Crystal, Symmetry, System, Method, Result, experiment
Li₂V(PO₄)F₂, P1̄, element: Li, r2SCAN+U, "mean binding energy of the Li 4.11 eV per atom; mean voltage for removing all the Li 4.11 V; swelling with the Li, against the emptied crystal -1.0 %; energy above rivals with all the Li removed 51 meV per atom; specific energy as a cathode for Li 1114 Wh/kg", -
Fe₄AlCr₃O₁₂, R32, -, r2SCAN+U, formation energy -2.16 eV per atom, -
MgInI4, P222, -, r2SCAN+rVV10, volume 43.0 Å³ per atom, -
BeV₂O₆, I4̄2d, temperature: 800, "PET-MAD corrected by r2SCAN, by classical dynamics at 300 K", linear thermal expansion at 300 K in dynamics under a potential corrected by DFT -11.4 10⁻⁶/K, -
LiMn3Te4, R-3m, -, r2SCAN meta-GGA, magnetic moment 0.52 μB per atom, -
Sc₂PdPt₃Al₂, Pn3̄m, -, DFT (PBE), density 10.65 g/cm³; cohesive energy 5.51 eV/atom; states at Fermi level 0.47 per eV per atom, -
Fe₂CrO₄, Imma, -, r2SCAN meta-GGA, density 5.18 g/cm³; energy above competing phases 12 meV/atom; cohesive energy 5.34 eV/atom; states at Fermi level 0.41 per eV per atom, -
La₃Mn₂As₂F₇, C2/m, -, r2SCAN+U, magnetic moment 0.00 μB per atom, -
Cd₂ReO₄, Imm2, -, r2SCAN meta-GGA, calculated least direct gap 0.19 eV, -
Sr2Ca2Bi2O, I4/mmm, -, r2SCAN meta-GGA, magnetic moment 0.00 μB per atom, -
KSbP₂S₆, P2₁, -, DFT (PBE), formation energy -0.49 eV per atom, -
RbCoO₂, Pbca, -, r2SCAN+U, density 4.47 g/cm³, "density 4.46 g/cm³ (orthorhombic, powder, directly measured, not X-ray density)"
NaInAl₂S₄, P4/mcc, -, r2SCAN+rVV10, density 3.16 g/cm³; cohesive energy 4.14 eV/atom, -
CoMnPdF₆, P312, element: Pd, PBEsol+U+V, mean U by linear response 5.75 eV; mean V to the ligands by linear response 1.28 eV; d share of the valence-band top by PBEsol+U+V 49 %, -
Ce₂U₄Co₉B₄, P6/mmm, -, r2SCAN meta-GGA, largest atomic moment 0.97 μB; magnetisation 0.22 T; lead of parallel spins over the best other order 5.5 meV per magnetic atom, -
RbMnZrF7, Cmcm, -, DFT (PBE), formation energy -3.18 eV per atom, -